PET-MAD-S 1.6 (machine-learned potential) gives InAl2N3 (P-3m1) (at 6 GPa) a volume of 9.4 Å^3/atom.

MACE-MPA-0 (machine-learned potential) predicts that Na2TiSe3 (Imm2) has a volume of 31.1 Å^3/atom.

DFT-HSE06 gives K3RbGe2As4 (Cm) (-1% uniaxial strain along [100]) a calculated minimum vertical band gap of 1.801 eV.

HISS predicts that Fr2Au2SeS (Amm2) has a calculated energy band gap of 2.81 eV.

DFT (LDA) predicts that Ba3MgO4 (Cmmm) (remark: doubtful: it includes the strain energy of another functional's geometry) has a heat of formation of -2.67 eV atom⁻¹.

AM05 gives MgPt2Ni (Cmmm) a D(E) averaged from about 0.2 eV below to about 0.2 eV above EF of 0.992 states/eV per atom, an average band velocity magnitude at EF of 3.567 10⁵ m/s and a maximum spin magnetic moment on a single atom of 0.000 μ_B.

DFT-PBEsol predicts that SrMoF6 (P312) (+1.6% biaxial strain in the (11-20) plane) (remark: without LO-TO splitting) has a top zone-centre optical mode of 605 1/cm.

HSE12s gives Y4Au3Li (P4/mmm) (remark: without LO-TO splitting) a top zone-centre optical mode of 333 1/cm.

AM05 gives In2ZnGeN4 (I-4) a volume of 13.4 Å^3/atom.

DFT-HSE06 gives zinc-blende CdSe (-2% biaxial strain in the (110) plane) (remark: without LO-TO splitting) a top zone-centre optical mode of 169 1/cm. As measured, unstrained CdSe (zincblende, F-43m) has a zone-centre TO phonon of 169 cm⁻¹ (300 K).

DFT-HSE06 predicts that Ag6InSn (P-6m2) has a volume of 18.9 Å^3/atom.

DFT-HSE06 gives Ga5PN3Sb (Imm2) a volume of 15.8 Å^3/atom.